rev-vdW-DF2 gives CHCCHCCHO* dissociation to CHCCHCCO* + H* at the (100) surface of rhodium (remark: this method missed its lab check) an activation barrier from the adsorbed reactant of 0.88 eV.